We ran rigid-ion Morse (force field) on Ba$_3$ZrTi$_2$O$_9$ [No. 123] (+4.5% shear strain between [110] and [001]) and found that its elastic strain energy is 9.403 meV/atom and its tangential stress is 4.946 GPa.

When CaSnSe2 [R-3m] is calculated with PBE, the volume per atom is 28 Å³/atom.

When WMo2N3 [P-3m1] (-3% uniaxial strain along [1-100]) is calculated with MACE-MPA-0 (machine-learned potential), the volume per atom is 10 Å³/atom.

When LaZn$_3$Si$_2$ [No. 191] is calculated with PBEsol, the volume per atom is 18 Å³/atom.

When a nanosheet of SnMoSe$_4$ is calculated with PBE, the lattice parameter along the a axis is 3.443 Å, the unit cell dimension b is 6.689 Å, the average nearest-neighbor distance is 2.592 Å, the distance between the outermost atomic planes is 3.359 Å, the smallest first-neighbour distance of selenium is 2.528 Å and the distance from Se to its farthest first-shell neighbor is 2.844 Å.

We ran PBEsol on Nb$_2$CN [No. 227] and found that its near-Fermi-level density of states (DOS, window half-width ≈ 0.4 eV) is 0.368 states/eV per atom.

When Li$_2$AuSn [No. 216] is calculated with r2SCAN+D3(BJ), the near-Fermi-level density of states (DOS, window half-width ≈ 0.2 eV) is 0.238 states/eV per atom and the avg. Fermi velocity v$_F$ is 11.03 10⁵ m/s.

When TaWTe$_4$ [No. 187] is calculated with rVV10, the near-Fermi-level density of states (DOS, window half-width ≈ 0.2 eV) is 0.541 states/eV per atom, the Hill shear modulus is 24.41 GPa, the Hill-averaged Young's modulus is 60.68 GPa, the elastic stiffness coefficient c$_{11}$ is 108.5 GPa, the elastic stiffness coefficient c$_{12}$ is 31.79 GPa and the elastic stiffness coefficient c$_{13}$ is 14.24 GPa.

We ran r2SCAN+D3(BJ) on Bi2Se2ICl [Pmn21] and found that its formation energy per atom is -0.7 eV/atom.

When Sc$_2$YN$_3$ [No. 139] is calculated with AM05, the near-Fermi-level density of states (DOS, window half-width ≈ 0.2 eV) is 0.025 states/eV per atom.

We ran LDA+SOC on Au$_3$Cu$_5$Sn$_8$ [No. 6] and found that its near-Fermi-level density of states (DOS, window half-width ≈ 0.4 eV) is 0.329 states/eV per atom.

When thortveitite-type Cd$_2$V$_2$O$_7$ is calculated with PBE, the harmonic average of the effective mass of holes over crystal directions is 2.056 m_0.

We ran PBEsol on cubic perovskite SrNbO$_3$ [No. 221] (+1.6% uniaxial strain along [111]) (remark: doubtful) and found that its near-Fermi-level density of states (DOS, window half-width ≈ 0.2 eV) is 0.238 states/eV per atom.

We ran PBEsol on La3FeAl2O9 [P4/mmm] (+1.6% biaxial strain in the (001) plane) and found that its strain component in the direction normal to (001) is -1.107 %.

When InCu$_3$O$_2$ [No. 51] (at 16 GPa) is calculated with PBE, the near-Fermi-level density of states (DOS, window half-width ≈ 0.4 eV) is 0.188 states/eV per atom.

We ran LDA on Mn$_2$SSe [No. 99] and found that its magnetic moment is 0.0 μB per atom.

We ran PBE+D3(BJ) on HfZrVS$_6$ [No. 156] and found that its volume per atom is 20 Å³/atom.

When Al$_3$In [No. 221] (+0.75% biaxial strain in the (111) plane) is calculated with PBE, the near-Fermi-level density of states (DOS, window half-width ≈ 0.2 eV) is 0.467 states/eV per atom, the avg. Fermi velocity v$_F$ is 11.97 10⁵ m/s, the elastic strain energy is 0.699 meV/atom and the average in-plane normal stress (+ tensile, − compressive) is 0.434 GPa.

When HfV$_2$TiSi$_8$ [No. 8] (-0.5% biaxial strain in the (001) plane) is calculated with r2SCAN, the computed band gap E$_g$ is 0.0 eV.

When Ga$_6$Al$_2$P$_7$As [No. 156] is calculated with PET-OMat-S (machine-learned potential), the elastic stiffness coefficient c$_{44}$ is 39.07 GPa, the polycrystalline Poisson's ratio ν (Hill average) is 0.245, the Vickers hardness (empirical model) is 7.038 GPa, the speed of sound (longitudinal, polycrystalline) is 6.078 km/s, the polycrystalline transverse sound velocity is 3.532 km/s and the Debye temperature from elastic constants is 421.4 K.

When Na3AgS2 [Ibam] (+0.5% biaxial strain in the (001) plane) is calculated with HSE06@PBE, the computed minimum direct band gap is 3.608 eV.

We ran PBEsol on HfZrTiGeO$_8$ [No. 82] (+1.5% uniaxial strain along [001], other dimensions held) and found that its elastic strain energy is 2.117 meV/atom and its uniaxial stress σ (positive in tension) is 4.700 GPa.

We ran WC on NaNdZr$_2$O$_6$ [No. 225] (at 20 GPa) and found that its near-Fermi-level density of states (DOS, window half-width ≈ 0.2 eV) is 0.795 states/eV per atom, its spin polarization P close to the Fermi level is 97.58 % and its maximum local spin moment is 3.073 μ_B.

When Ca$_2$Cd$_6$SiGe [No. 99] is calculated with PBEsol (remark: doubtful), the near-Fermi-level density of states (DOS, window half-width ≈ 0.2 eV) is 0.354 states/eV per atom.

When BaRu2Bi2 [I4/mmm] is calculated with revPBE, the volume per atom is 28 Å³/atom.

We ran LDA on SiSn [No. 51] (remark: without LO-TO splitting) and found that its maximum zone-center phonon frequency (no LO-TO splitting) is 418 cm^-1.

When TiTaCN [P4/mmm] is calculated with PBE, the theoretical density is 10.11 g/cm^3, the average nearest-neighbor distance is 2.186 Å, the lattice parameter along the a axis is 3.092 Å, the length of lattice vector c is 4.379 Å and the mean bond length between the Ta site and its 6 nearest neighbours is 2.187 Å.

When YSc5In2N8 [R3m] (+1.5% uniaxial strain along [11-20]) is calculated with SevenNet-l3i5+D3(BJ) (machine-learned potential), the elastic strain energy is 2.400 meV/atom and the uniaxial stress σ (positive in tension) is 4.221 GPa.

We ran PBE0@PBE on K$_2$NaGaAs$_2$ [No. 72] (-1% biaxial strain in the (001) plane) and found that its computed band gap E$_g$ is 2.3 eV.

When Au2PdAg [F-43m] is calculated with EAM (force field) (remark: doubtful: the cell is unstable against strain in DFT), the elastic stiffness coefficient c$_{11}$ is 138.0 GPa, the elastic stiffness coefficient c$_{12}$ is 150.0 GPa and the elastic stiffness coefficient c$_{44}$ is 63.75 GPa.

We ran r2SCAN on Ti$_2$NbN$_3$ [No. 12] (C2/m order with 44% unlike pairs) and found that its near-Fermi-level density of states (DOS, window half-width ≈ 0.4 eV) is 0.420 states/eV per atom and its energy difference ΔE with respect to the C2/m arrangement having 50% dissimilar-atom pairs is -8.045 meV/atom.

We ran LAK on VTaNb$_2$N$_4$ [No. 156] (P3m1 order with 14% unlike pairs) (remark: doubtful: it includes the strain energy of another functional's geometry) and found that its formation energy per atom is -1.1 eV/atom.